First-principles data

r2SCAN predicts that orthorhombic GePd$_{2}$ (Pnma) has an interband ε$_{2}$ averaged over 800–2500 nm of 26.

r2SCAN gives LaNiZnSn2 (P4/nmm) an interband ε$_{2}$ averaged over 800–2500 nm of 27.

r2SCAN gives orthorhombic Au$_{8}$Ga$_{2}$Zn$_{3}$ (Cmmm) an interband ε$_{2}$ averaged over 800–2500 nm of 54.

r2SCAN predicts that tetragonal As$_{3}$Ba$_{2}$Pt$_{4}$Zn (P$\bar{4}$m2) has an interband ε$_{2}$ averaged over 800–2500 nm of 20.

r2SCAN gives ScNiBC (P4/nmm) an interband ε$_{2}$ averaged over 800–2500 nm of 28.

r2SCAN predicts that orthorhombic GaHfSn (Cmcm) has an interband ε$_{2}$ averaged over 800–2500 nm of 23.

r2SCAN gives monoclinic PdSi$_{2}$Sr$_{2}$ (C2/m) an interband ε$_{2}$ averaged over 800–2500 nm of 18.

r2SCAN gives tetragonal Pd$_{7}$Sb$_{2}$Sc (I4/mmm) an interband ε$_{2}$ averaged over 800–2500 nm of 30.